Computed values

Within LDA, a neutral W-on-Mo antisite (6-fold site) in W5Mo5Ge6 in P1 (32-atom cell) is found to have an average DOS within approximately ±0.4 eV of the Fermi level of 0.650 states/eV per atom. Mo$_{W}$ (q = 0) (next to 8 W) in TaW$_5$Mo$_2$ in I4/mmm, no. 139 (supercell size: 32 atoms) was studied in MS-PBEl, where its average DOS within approximately ±0.4 eV of the Fermi level equals 0.436 states/eV per atom. A neutral O interstitial in Zr4O in R-3 (30-atom cell) was studied in r2SCAN+SOC, where its average DOS within approximately ±0.4 eV of the Fermi level equals 0.558 states/eV per atom. A neutral Hf vacancy in Hf2ZrPd9 in P4/mmm (24-atom cell) was studied in r2SCAN+SOC (remark: doubtful: the average over energy may be far from the value at the Fermi level itself, and can even change the other way), where its average DOS within approximately ±0.4 eV of the Fermi level equals 0.462 states/eV per atom. Within HSE06, YbCoIn$_5$ in P4/mmm, no. 123 (remark: doubtful) is found to have an average DOS within approximately ±0.4 eV of the Fermi level of 0.365 states/eV per atom. Within HSE12s, Hf$_{Ti}$ (14-fold site) in Ti$_4$Ru$_5$Al in P4/mmm, no. 123 (5% Hf doping) is found to have an average DOS within approximately ±0.4 eV of the Fermi level of 0.192 states/eV per atom. Within mBEEF, MgCu$_6$Al in P$\bar{6}$m2, no. 187 is found to have an average DOS within approximately ±0.4 eV of the Fermi level of 0.283 states/eV per atom. Within r2SCAN, Cr$_{Nb}$ in fergusonite CeNbO$_4$ (1/4 substitution) is found to have an average DOS within approximately ±0.4 eV of the Fermi level of 0.298 states/eV per atom, a spin polarization near the Fermi level of 97.84 %, a total magnetic moment per cell of 5 μB and a maximum atom-resolved spin moment of 2.725 μB. Mg3WPt12 in P4/mmm was studied in N12, where its average DOS within approximately ±0.4 eV of the Fermi level equals 0.711 states/eV per atom. Within N12, V$_{Se}$ (q = 0) (site 1 of 3) in TaW$_3$S$_5$Se$_3$ in P1, no. 1 (supercell size: 24 atoms) is found to have an average DOS within approximately ±0.4 eV of the Fermi level of 0.326 states/eV per atom. Within TASK, C$_{i}$ (q = 0) in Co$_2$HfCSi in Cmcm, no. 63 (supercell size: 30 atoms) is found to have an average DOS within approximately ±0.4 eV of the Fermi level of 0.597 states/eV per atom. Within r2SCAN, Li$_{Ag}$ in Pd$_5$Au$_2$Ag in Pbam, no. 55 (1/4 substitution) is found to have an average DOS within approximately ±0.4 eV of the Fermi level of 0.978 states/eV per atom. Within HSE06, Pb$_{Al}$ in Ba$_2$Mg$_3$Al in R$\bar{3}$m, no. 166 (1/4 substitution) is found to have an average DOS within approximately ±0.4 eV of the Fermi level of 0.640 states/eV per atom. Within r2SCAN+SOC, a neutral V vacancy in VPd2Zn in P4/mmm (32-atom cell) is found to have an average DOS within approximately ±0.4 eV of the Fermi level of 0.680 states/eV per atom. Au$_5$In in P4/mmm, no. 123 was studied in mBEEF, where its average DOS within approximately ±0.4 eV of the Fermi level equals 0.324 states/eV per atom. Within r2SCAN, V$_{O}$ (q = 0) (site 1 of 3) in LiBa$_5$Nb$_4$O$_{15}$ in R$\bar{3}$m, no. 166 (supercell size: 25 atoms) is found to have an average DOS within approximately ±0.4 eV of the Fermi level of 0.284 states/eV per atom. Within HSE06, Ga$_{In}$ (site 2 of 2) in InBP$_2$ in R3m, no. 160 (1/8 substitution) is found to have an average DOS within approximately ±0.4 eV of the Fermi level of 0.020 states/eV per atom. Zr$_{Bi}$ (q = 0) in Zr$_2$BiO$_2$ in I4/mmm, no. 139 (supercell size: 25 atoms) was studied in TM, where its average DOS within approximately ±0.4 eV of the Fermi level equals 0.480 states/eV per atom. Within PBEsol, V$_{Co}$ (q = 0) in pyrite CoS$_2$ (supercell size: 24 atoms) is found to have an average DOS within approximately ±0.4 eV of the Fermi level of 0.580 states/eV per atom, a spin polarization near the Fermi level of 14.64 %, a total magnetic moment per cell of 3.247 μB and a maximum atom-resolved spin moment of 0.545 μB. TiTa$_3$Mo$_4$ in P4/mmm, no. 123 was studied in TASK, where its average DOS within approximately ±0.4 eV of the Fermi level equals 0.931 states/eV per atom. Within HSE06, V$_{Ga}$ (q = 0) (site 1 of 3) in Y$_4$PtGa$_3$ in P1, no. 1 (supercell size: 32 atoms) is found to have an average DOS within approximately ±0.4 eV of the Fermi level of 0.545 states/eV per atom. Within r2SCAN+SOC, Y$_{Sc}$ (next to 1 Ga, 3 Ni, 4 Rh and 6 Sc) in Sc$_4$Rh$_2$NiGa in R$\bar{3}$m, no. 166 (1/16 substitution) is found to have an average DOS within approximately ±0.4 eV of the Fermi level of 0.562 states/eV per atom. Au$_{Pd}$ in Y$_3$IrPd$_2$Al$_3$ in P31m, no. 157 (1/6 substitution) was studied in HSE06 (remark: doubtful: the average over energy may be far from the value at the Fermi level itself, and can even change the other way), where its average DOS within approximately ±0.4 eV of the Fermi level equals 0.533 states/eV per atom. Fe$_{Ni}$ in NiCuAl$_3$ in P3m1, no. 156 (25% Fe doping) was studied in HSE06, where its average DOS within approximately ±0.4 eV of the Fermi level equals 0.190 states/eV per atom. Within HSE06, Fe$_{Hf}$ (q = 0) in HfFeCo$_4$ in F$\bar{4}$3m, no. 216 (supercell size: 24 atoms) is found to have an average DOS within approximately ±0.4 eV of the Fermi level of 0.435 states/eV per atom, a spin polarization near the Fermi level of -29.60 %, a total magnetic moment per cell of 41.52 μB and a maximum atom-resolved spin moment of 3.351 μB. Within HSE06, V$_{Y}$ (q = 0) (8-fold site) in Y$_4$Rh$_3$Au in P4/mmm, no. 123 (supercell size: 32 atoms) is found to have an average DOS within approximately ±0.4 eV of the Fermi level of 0.440 states/eV per atom. Within AM05, MgTi4InN2 in P-6m2 is found to have an average DOS within approximately ±0.4 eV of the Fermi level of 0.577 states/eV per atom. Within vdW-DF3-opt2, Ga substituting for Au in purple plague (AuAl2) in Fm-3m (5% Ga) is found to have an average DOS within approximately ±0.4 eV of the Fermi level of 0.277 states/eV per atom. A neutral Bi vacancy in Ag3GaBi3S8 in R-3m (30-atom cell) was studied in r2SCAN+D3(BJ)+SOC, where its average DOS within approximately ±0.4 eV of the Fermi level equals 0.469 states/eV per atom. S$_{As}$ in Cu$_2$HfAs$_2$ in P$\bar{3}$m1, no. 164 (1/18 substitution) was studied in HSE06, where its average DOS within approximately ±0.4 eV of the Fermi level equals 0.164 states/eV per atom. AgCuNiSn in P2$_1$/m, no. 11 was studied in r2SCAN, where its average DOS within approximately ±0.4 eV of the Fermi level equals 0.369 states/eV per atom. Within r2SCAN, the neutral Va_W defect (site 1 of 2) in TiNbW₄N₆ in Pmm2 (48-atom host supercell) is found to have an average DOS within approximately ±0.4 eV of the Fermi level of 0.296 states/eV per atom.